{"formula": "Cu₈Sb₃As", "sg": "No. 99", "xc": "GGA-PBE", "DOS near E_F (about ±0.4 eV) [states/eV per atom]": 0.301}
{"formula": "MoReS2Te2", "sg": "Imm2", "case": "+2.4% biaxial strain in the (001) plane", "xc": "WC", "remark": "doubtful: the average over energy may be far from the value at the Fermi level itself, and can even change the other way", "DOS near E_F (about ±0.4 eV) [states/eV per atom]": 0.431}
{"formula": "ScNi6AsP3", "sg": "P-6", "case": "on the lattice of ScRh6AsP3", "xc": "SCAN", "DOS near E_F (about ±0.4 eV) [states/eV per atom]": 0.649}
{"formula": "NbTa₃S₁₀", "sg": "No. 25", "xc": "r²SCAN", "DOS near E_F (about ±0.4 eV) [states/eV per atom]": 0.281}
{"formula": "Zr₂CN", "sg": "No. 2", "xc": "GGA-PBE", "DOS near E_F (about ±0.4 eV) [states/eV per atom]": 0.264}
{"formula": "Pb₃Ba", "sg": "No. 166", "case": "+2% [0001] uniaxial strain", "xc": "GGA-PBEsol", "DOS near E_F (about ±0.4 eV) [states/eV per atom]": 0.479}
{"formula": "Fe₄MnV", "sg": "No. 187", "xc": "GGA-PBE", "remark": "doubtful", "DOS near E_F (about ±0.4 eV) [states/eV per atom]": 1.254, "spin polarisation in the vicinity of the Fermi level [%]": -4.19, "max. atomic spin moment m_s [Bohr magnetons]": 3.109}
{"formula": "VTa2NbO8", "sg": "Cmm2", "case": "+1% biaxial strain in the (001) plane", "xc": "GGA-PBEsol", "DOS near E_F (about ±0.4 eV) [states/eV per atom]": 0.392, "spin polarisation in the vicinity of the Fermi level [%]": 28.47, "max. atomic spin moment m_s [Bohr magnetons]": 1.960, "total energy per atom referenced to zero strain [meV/atom]": 2.410, "mean in-plane stress σ_∥ (positive = tensile) [GPa]": 3.494}
{"formula": "AuInO", "sg": "No. 67", "xc": "r²SCAN", "DOS near E_F (about ±0.4 eV) [states/eV per atom]": 0.112}
{"formula": "WMoS4", "sg": "Pm", "xc": "r²SCAN", "DOS near E_F (about ±0.4 eV) [states/eV per atom]": 0.282}
{"formula": "Ga₄FeMnO₈", "sg": "No. 216", "case": "at 9 gigapascals", "xc": "GGA-PBEsol", "remark": "doubtful", "DOS near E_F (about ±0.4 eV) [states/eV per atom]": 1.033}
{"formula": "Ti₄VZr₃Si₈", "sg": "No. 25", "xc": "GGA-PBE", "DOS near E_F (about ±0.4 eV) [states/eV per atom]": 0.582}